RhS8Sb3 (space group R-3m) (evaluated at temperature T = 600 K) was studied in r2SCAN+rVV10, where its median v_g (heat carriers, lowest-κ direction) equals 1.4 km s⁻¹ and its median lifetime of phonons carrying heat along the worst-conducting direction equals 31 ps.
Within r²SCAN, Al2S4Yb (space group Cccm) (evaluated at temperature T = 600 K) is found to have a median v_g (heat carriers, lowest-κ direction) of 1.7 km s⁻¹ and a median lifetime of phonons carrying heat along the worst-conducting direction of 6.1 ps.
Within r2SCAN+rVV10, α-O2Pt (space group P-3m1) (evaluated at temperature T = 300 K) is found to have a median v_g (heat carriers, lowest-κ direction) of 0.87 km s⁻¹ and a median lifetime of phonons carrying heat along the worst-conducting direction of 64 ps.
Within r2SCAN+rVV10, r-BN (evaluated at temperature T = 300 K) is found to have a median v_g (heat carriers, lowest-κ direction) of 3.5 km s⁻¹ and a median lifetime of phonons carrying heat along the worst-conducting direction of 27 ps.